## NaLiTaNbO6 (R3)
GGA-PBE results
mean electron effective mass: 1.54 m_e

## rutile-type SiO2
vdW-DF2 results
mean electron effective mass: 0.53 m_e
observed: SiO2 (amorphous): electron mass = 0.5 m_e (film, tunnelling effective mass, thermally grown thin oxide, Fowler-Nordheim tunnelling)